| crystal | symmetry | case | theory | remark | E_vac − EF [eV] |
|---|---|---|---|---|---|
| TiCo8 | I4/mmm | (101)-oriented surface, 9.5-Å-thick slab | DFT-r2SCAN | doubtful | 4.43 |